DFT results

α-Al2O3 (space group R-3c), N on O's site next to N on O's site, charge +1, spin 1/2, about C1 symmetry, nucleus: Al with 5 O at 1.85 to 1.97 Å and 1 N at 2.04 Å, 2.04 Å from the atom with the most spin / r2SCAN on HSE06 geometries (remark: the isotropic part lacks core polarization) / isotropic ²⁷Al hyperfine coupling a: -10.5 MHz / axial ²⁷Al hyperfine coupling b (A∥ = a + 2b): 1.49 MHz